At the PBE+D3(BJ) level, CdI2-type hafnium diselenide shows a compression modulus of 37 GPa. At the PBEsol level, inverse Heusler Mn2CoAl (space group F-43m) (+1.6% biaxial strain in the (001) plane) (remark: doubtful) shows a lowest zone-centre optic mode frequency (negative when imaginary) of 245.1 cm-1.